Within HSE03, KZnF3 fluoroperovskite is found to have a computed width of the largest electronic gap close to EF of 5.877 eV and a computed energy gap between occupied and unoccupied states of 5.877 eV.
Within r2SCAN+rVV10+SOC, a neutral Kr interstitial in Sn2Si3C4Ge in Cm (30-atom cell, from the pure elements) (remark: doubtful: it includes the strain energy of another functional's geometry) is found to have a formation energy E_f of 6.49 eV.
Within HSE06@PBE, the (110) surface of SnSeS in Imma (5.3 Å film) is found to have a computed minimum vertical band gap of 1.922 eV.
Within GGA-PBEsol, AlGaO3 in R-3 is found to have a unit cell dimension a of 4.886 Å, a unit-cell edge length c of 13.26 Å, a crystal density of 5.258 g/cm³, a ⟨dNN⟩ of 1.884 Å and a shortest nearest-neighbor distance of 1.876 Å.
The (11-20) surface of rhombohedral InGaAsBi in R3m (6.6 Å thick film) was studied in GGA-PBE (remark: doubtful: it includes the strain energy of another functional's geometry), where its surface energy equals 0.40 J/m^2.
Within LAK, a sheet of CrPS4 (remark: doubtful: it includes the strain energy of another functional's geometry) is found to have a formation energy from the elements of -0.64 eV per atom.
Within GGA-PBE, the (11-20) surface of ZrNb3C4 in R-3m (8.0 Å film) is found to have a DOS near EF (about ±0.2 eV) of 0.365 states/eV per atom.
Within PET-OMat-S (machine-learned potential), orthorhombic PdPtSn8 in C222 is found to have an atomic volume of 24.9 Å³/atom.
Cl substituting for O (next to 1 Cd and 3 Mg) in MgCdZnO3 in P1 (1 in 12) was studied in GGA-PBEsol, where its energy of substitution equals 2.19 eV.
A nanosheet of AlBN2 was studied in optB88-vdW, where its electron affinity (EA) equals 1.91 eV.
The (001) surface of GeO2 in I41/amd (13.7 Å film) was studied in GGA-PBEsol, where its workfunction equals 6.67 eV. In experiments on GeO2 (rutile, P42/mnm), the work function is 5.5 eV.
Ge2BiSbTe5 in R3m was studied in LDA, where its G_VRH equals 19.29 GPa, its aggregate Young's modulus Y (VRH) equals 49.55 GPa, its C11 equals 78.69 GPa and its C12 equals 25.05 GPa.